[the mean of r2SCAN and BEEF-vdW] O2 on Rh(111) under -2% strain, precovered with 3/8 ML O away from the pair: energy barrier for O2 dissociation = 0.00 eV, energy of dissociative adsorption of O2 = -1.78 eV, WF before O2 adsorption = 6.24 eV
[r2SCAN (free layers: 2, k points: 12, layers: 4)] O2 on Pt(111), bare: energy barrier for O2 dissociation = 0.00 eV, energy of dissociative adsorption of O2 = -2.32 eV, WF before O2 adsorption = 5.69 eV